DFT results

| Formula | Symmetry | System | Functional | Theoretical E_g [eV] |
|---|---|---|---|---|
| B2S2O9 | C2 | sheet, 3 layers | HSE06+D3 | 9.37 |
| Ti3Fe2Pd | - | film with its surfaces parallel to the (110) planes, about 8 Å thick (on the ordered crystal's own axes), with Co for the outermost Fe | DFT (PBEsol) | 0.00 |